Within PET-OMAD-S (machine-learned potential), Re2GaC in P63/mmc (remark: without LO-TO splitting) is found to have a highest zone-center phonon frequency of 701 cm⁻¹.

CaAgGa3 in No. 107 was studied in PET-OMat-S (machine-learned potential), where its lowest optical phonon at the zone centre (negative if imaginary) equals 70.58 cm⁻¹.

Sc2FeGa4Ge2 in No. 139 was studied in DFT-HSE06, where its density of states within about 0.2 eV of the Fermi level equals 0.305 states/eV per atom.

NiAg in No. 51 (ferromagnetic (010) sheets with alternating magnetization) was studied in DFT-HSE06, where its density of states within about 0.4 eV of the Fermi level equals 0.277 states/eV per atom and its largest spin moment on one atom equals 0.958 μB.

PbMg4S3Se2 in No. 107 (fixed PbCd4S3Se2 cell) was studied in DFT-HSE06, where its theoretical band gap equals 1.03 eV.

Within DFT-HSE06, HfNiSi3 in No. 10 (biaxially strained by +0.8% in the (100) plane) is found to have a density of states within about 0.2 eV of the Fermi level of 0.149 states/eV per atom, an energy relative to the unstrained cell of 2.021 meV/atom and a mean in-plane stress, positive in tension of 2.792 GPa.

Within DFT-PBEsol, kesterite ZnCu2GeSe4 is found to have a formation energy of -0.34 eV per atom.

KYHfTiO6 in No. 216 was studied in MACE-MPA-0 (machine-learned potential), where its lowest optical phonon at the zone centre (negative if imaginary) equals -267.4 cm⁻¹.

NaPb2F5 in No. 139 was studied in vdW-DF3-opt2, where its theoretical smallest direct gap equals 4.085 eV.

Within r²SCAN+D4, C6H8N2O2 in No. 14 (biaxially strained by +1.2% in the (001) plane) (remark: doubtful: the cell may not be fully relaxed) is found to have a mean electron effective mass of 2.69 electron masses.

Pd2CuIn in No. 123 (biaxially strained by -2% in the (110) plane) was studied in DFT-r2SCAN, where its strain normal to the (110) plane equals 2.186 %.

TaRuPt4 in No. 216 was studied in DFT-PBEsol, where its net magnetic moment equals 0.19 μB per atom.

AuPbTeF in No. 129 was studied in BEEF-vdW, where its elastic constant C33 equals 56.09 GPa, its elastic constant C44 equals 17.79 GPa, its Poisson's ratio (Hill average) equals 0.347, its longitudinal speed of sound in a polycrystal equals 2.723 km/s, its transverse speed of sound in a polycrystal equals 1.319 km/s and its elastic Debye temperature equals 153.7 K.

Pb5Ge2Sn3 in No. 44 was studied in MS1, where its density of states within about 0.2 eV of the Fermi level equals 0.207 states/eV per atom.

Within rigid-ion Morse (force field), TiSiO4 in F-43m is found to have a longitudinal speed of sound in a polycrystal of 8.934 km/s, a transverse speed of sound in a polycrystal of 4.216 km/s and an elastic Debye temperature of 520.2 K.

Mg3Y3PtAuAl in No. 174 was studied in BEEF-vdW, where its volume equals 22.9 Å³ per atom.

Y2NbVO8 in I-4m2 was studied in DFT-HSE06, where its volume equals 13.9 Å³ per atom.

Sr4N2FCl in No. 166 was studied in PET-MAD-S 1.6 (machine-learned potential), where its bulk modulus equals 51 GPa.

Within DFT-PBEsol, Mn3Co3Ni2 in No. 71 (remark: without LO-TO splitting) is found to have a highest zone-center phonon frequency of 319 cm⁻¹.

RhSn4 in No. 152 was studied in PET-OMAD-S (machine-learned potential), where its volume equals 22.7 Å³ per atom.

C10H5Cl2NO2 in P-1 (at 3 GPa) was studied in r²SCAN+D3(BJ), where its theoretical smallest direct gap equals 2.737 eV.

MgMnSe2 in No. 115 was studied in PET-OMat-S (machine-learned potential), where its formation energy equals -0.83 eV per atom.

Within SevenNet-0 (machine-learned potential), CaLi in No. 221 is found to have a shear modulus (Hill average) of 7.30 GPa, a Young's modulus (Hill average) of 18.56 GPa, an elastic constant C11 of 21.22 GPa, an elastic constant C12 of 9.66 GPa, an elastic constant C44 of 8.53 GPa and a Poisson's ratio (Hill average) of 0.271.

Rb2CsRuF6 in No. 225 was studied in MN15-L, where its spin polarisation near the Fermi level equals -100 % and its largest spin moment on one atom equals 0.877 μB.